Simulation summary

Compound, Space group, Case, Functional, Result
Chevrel-phase LiMo6Se8, -, "biaxial ε_∥ = -4.5%, (0001) plane", PET-MAD-S 1.6 (machine-learned potential), E_strain 15.44 meV/atom; half-trace of the in-plane stress tensor (compression negative) -2.752 GPa
Zr2TiMoN4, "I-4m2, tetragonal", -, r2SCAN, D(E) averaged from about 0.2 eV below to about 0.2 eV above E_F 0.552 states/eV per atom